{"compound": "BiSbSeTe₂", "space_group": "P2₁/m", "system": "isolated sheet, 1L", "method": "PBE+D3(BJ)", "calculated direct gap Eg,dir [eV]": 1.089}